Calculated properties

When interstitial Cu at the Ga core of the vacancy-type Frank partial dislocation in gallium monoarsenide [F-43m, #216] (b = 1/3⟨111⟩, line direction ⟨110⟩, stacking fault on (111), lowest-energy core structure found, one defect per 16.0 Å of dislocation line) is calculated with HSE06 on r2SCAN geometries (remark: the same calculation in r2SCAN missed its lab check in Si; includes the potential of a charged line, which depends on the cell), the E<sub>b</sub> to the dislocation (E<sub>b</sub> > 0 attractive), E<sub>F</sub> − E<sub>VBM</sub> = 0.1 eV is 0.62 eV and the E<sub>b</sub> to the dislocation (E<sub>b</sub> > 0 attractive), E<sub>F</sub> − E<sub>VBM</sub> = 1.22 eV is 1.34 eV.